First-principles data

| Compound | Symmetry | Method | Formation energy referenced to the P2/c phases of ScTaO4 and ScNbO4 [meV per atom] |
|---|---|---|---|
| ordered ScTa0.5Nb0.5O4 | No. 3 | DFT (PBEsol) | 0.022 |